First-principles data

Q: What does DFT-r2SCAN give for a Ga atom (bonded to 4 O; 3.59 Å from the defect) at interstitial H (charge -1; as a hydroxyl; nearest metals Ga at 2.4 Å, Zn at 2.7 Å, Ga at 2.7 Å, Ga at 3.0 Å and Zn at 3.1 Å) in a-Ga-Zn-O (cation ratio Ga:Zn = 2:1) (remark: not checked against measurements; a learned potential made the glass; metals trap two of the electrons; without the cell's charged background, about 0.2 eV higher per unit of positive charge; with the core hole its sign may differ)?
A: The initial-state Ga 1s binding-energy shift (relative to its element's mean in the defect-free film) is -0.01 eV and the initial-state Ga 1s binding-energy shift (relative to the same atom without the defect) is 0.05 eV.

Q: What does DFT-r2SCAN give for near-interface V_O for SiO2 on the polar c-plane faces of 4H-SiC (5.2 Å into the amorphous SiO2 from interface 1, the Si face, (0001), of 4H-SiC against SiO2, total charge +1, reaction: Si-H-Si → Si-Si + H on a nearby anion) (remark: one path at one site in one model; the products have a lower arrangement; only H's modes are counted; not checked against measurements)?
A: The zero-point correction to the forward barrier (with hydrogen) is -0.059 eV, the zero-point correction to the forward barrier (with deuterium) is -0.042 eV, the zero-point correction to the reverse barrier (with hydrogen) is -0.167 eV, the zero-point correction to the reverse barrier (with deuterium) is -0.118 eV, the zero-point correction to the reaction energy (with hydrogen) is 0.108 eV and the zero-point correction to the reaction energy (with deuterium) is 0.077 eV.

Task: estimate the RPBE on r2SCAN geometries result for Os diffusing by the vacancy mechanism in tantalum(IV) carbide (TaC) in Fm-3m, #225 (on C's site, paired with a vacancy of C, rich limits set by the pure elements or spontaneous vacancies, ignoring other compounds) (remark: the same calculation in r2SCAN missed its lab check; diffusion in real samples may be far faster).
Answer: activation energy of diffusion with equilibrium vacancies (Ta-rich) 2.30 eV and activation energy of diffusion with equilibrium vacancies (C-rich) 2.71 eV

Task: estimate the DFT-HSE06 result for Mg on C's site next to interstitial C in C in Fd-3m (charge -1, spin 1/2, about Cs symmetry, nucleus: C with 4 C at 1.38 to 1.55 Å, 1.38 Å from the atom with the most spin).
Answer: principal ¹³C hyperfine value (smallest in size) -22.9 MHz, principal ¹³C hyperfine value (middle in size) -24.7 MHz, principal ¹³C hyperfine value (largest in size) -29.0 MHz and core-polarization part of the isotropic ¹³C hyperfine coupling 3.08 MHz